Calculated properties

When the recoil ejection of AlCl from the surface of chlorinated α-Al2O3(0001), with 5.1 terminal Cl and 5.1 bridging OH per nm² (kick along the outward normal to the group fragment of 1 Al and 1 Cl as a whole, which has 3 Al-O bonds to the surface and whose Al lies 2.09 Å below the highest atom, 1.37 nm² cell at 0 K, one trajectory after a recoil of 20.64 eV) is calculated with r²SCAN molecular dynamics, the greatest force pulling the fragment of 1 Al and 1 Cl back is 7.81 eV/Å, the rise of the fragment of 1 Al and 1 Cl at the greatest force is 1.12 Å, the angle of its flight from the normal (as the fragment of 1 Al and 1 Cl comes clear) is 3 degrees, the kinetic energy of its lateral motion (as the fragment of 1 Al and 1 Cl comes clear) is 0.02 eV, the kinetic energy of its rotation and vibration (as the fragment of 1 Al and 1 Cl comes clear) is 0.04 eV and the kinetic energy of the slab (as the fragment of 1 Al and 1 Cl comes clear) is 1.40 eV.